First-principles data

When SrCu9Ge4 (I4/mcm) is calculated with r²SCAN, the D_calc is 7.87 g/cm3, the formation energy with respect to competing phases is -24 meV atom⁻¹, the cohesive energy is 3.91 eV/atom and the density of states at the Fermi level is 0.18 per eV per atom.

We ran r²SCAN on ordered Ge0.25Si0.75 (P-4m2) and found that its D_calc is 3.14 g/cm3, its formation energy with respect to competing phases is 8 meV atom⁻¹ and its cohesive energy is 4.46 eV/atom.